Formula & Symmetry & Case & Method & Remark & Result & expt. \\
\hline
orthorhombic CsNa4I5 & Immm & - & r2SCAN+D4 & - & effective mass of electrons 0.32 m_0 & - \\
rhombohedral AlGa3In3P7 & R3m & - & PET-MAD-S 1.6 (machine-learned potential) & - & single-crystal elastic constant C44 34.39 GPa; ν_VRH 0.271; Vickers hardness H_V from an empirical formula 5.858 GPa; v_L (polycrystal) 5.427 km/s; shear sound speed (polycrystalline) 3.043 km/s; Debye temperature Θ_D from the average sound velocity 356.8 K & - \\
rhombohedral Hg2Cd3Se5 & R3m & (10-10) in-plane biaxial strain of +1% & r2SCAN+D4 & doubtful: the gap is so narrow that the bands may be crossed or inverted & calculated minimum direct band gap 0.135 eV & - \\
tetragonal Al4InN5 & I-4 & - & r²SCAN & - & ΔE_f -1.3 eV atom⁻¹ & - \\
tetragonal WAu2S4 & I-42m & lattice parameters set to Ag2WS4 values & LDA & without LO-TO splitting & highest Γ-point phonon frequency 437 1/cm & - \\
monoclinic Sn2SSeTe2 & C2 & - & PBEsol & - & directionally averaged hole effective mass (harmonic mean) 0.183 m_0; G_VRH 9.00 GPa; modulus of elasticity (Hill average) 23.03 GPa; ν_VRH 0.279; v_L (polycrystal) 2.341 km/s & - \\
ScNiF6 & R-3 & at 3 GPa & PET-OMat-S (machine-learned potential) & without LO-TO splitting & highest Γ-point phonon frequency 608 1/cm & - \\
monoclinic Ta2WS2Se4 & Cm & - & r2SCAN+D3(BJ) & - & lowest ω_opt(Γ) (< 0 if imaginary) 73.21 1/cm & - \\
delafossite GaCuO2 & - & +1.6% uniaxial strain parallel to [0001] & PBEsol & - & strain energy E_s 3.591 meV per atom; σ (uniaxial, tension positive) 6.722 GPa & - \\
monoclinic MgGeP2O8 & C2/m & +2% uniaxial strain parallel to [001] & r2SCAN-L & - & calculated minimum direct band gap 3.811 eV & - \\
orthorhombic Mo6B3C & Amm2 & (001) in-plane biaxial strain of -1.5% & OFR2 & - & volume 11 Å³ per atom & - \\
trigonal Zn2NaRbP2 & P-3m1 & - & r²SCAN & doubtful & effective mass of electrons 0.18 m_0 & - \\
RbCoSe2 & I-4m2 & - & LDA & - & ΔE_f -0.5 eV atom⁻¹ & - \\
rhombohedral In4Au2Pd & R-3m & - & TM & - & ΔE_f -0.2 eV atom⁻¹ & - \\
tetragonal PbMnSeTe & P4mm & - & HSE06 & not the ground state; doubtful: it includes the strain energy of another functional's geometry & ΔE_f -0.6 eV atom⁻¹ & - \\
monoclinic SnPbZnMgS4 & P2/m & +2.4% uniaxial strain parallel to [010] & r²SCAN & - & largest Pb–ligand distance in the first coordination shell 2.949 angstrom; mean strain normal to the load axis -0.772 % & - \\
monoclinic ZnAgKS2 & P2/c & - & PBEsol & doubtful: it relaxed to a cell whose proportions differ from the given one's by over 8% & volume 24 Å³ per atom & - \\
V2Zn5In & C222 & - & WC & - & electronic DOS in a window of about ±0.2 eV centered on the Fermi energy 0.463 states/eV per atom; spin polarization P close to the Fermi level -66.56 %; maximum local spin moment 2.273 μB & - \\
orthorhombic RhWO4 & Cmmm & - & HSE06 & - & calculated VBM–CBM gap 0.0 eV & - \\
tetragonal KCs3S2 & P-4m2 & - & r2SCAN-L & - & ΔE_f -1.2 eV atom⁻¹ & - \\
hexagonal AgF & P6_3/mmc & - & HISS & doubtful: it relaxed to a cell whose proportions differ from the given one's by over 8% & lowest ω_opt(Γ) (< 0 if imaginary) 64.90 1/cm & - \\
orthorhombic CdP2 & Pna2_1 & -1.5% uniaxial strain parallel to [010] & r2SCAN+D3(BJ) & - & calculated VBM–CBM gap 1.6 eV & unstrained CdP2 (phase not stated): band gap = 1.93 eV (approximate) \\
monoclinic C3IN & P2_1/m & - & HSE06+D3 & - & volume 23 Å³ per atom & - \\
tetragonal Al2AgLiSe4 & I-42m & - & HSE06 & - & volume 24 Å³ per atom & - \\